With PBEsol, we obtain for Ti_Sc in a sheet of ScSe2 (1/12 substitution) a substitutional energy of 1.5 eV.
With HSEsol, we obtain for the (11-20) surface of Ag6InAl in R-3 (7.6 Å film) (remark: doubtful: it includes the strain energy of another functional's geometry) a surface energy σ of 1.0 J/m2.
Calculations on Ge substituting for C (2-fold site) in CsC2N5 in C2/c (1 in 8) with HSE06 yield a calculated maximum gap around the Fermi energy of 4.844 eV and a calculated highest occupied to lowest unoccupied eigenvalue gap of 4.844 eV.
With optB88-vdW, we obtain for Cu_Pd in 1T-PdTe2 (1/9 substitution) a N(E) within ~0.4 eV of EF of 0.499 states/eV per atom.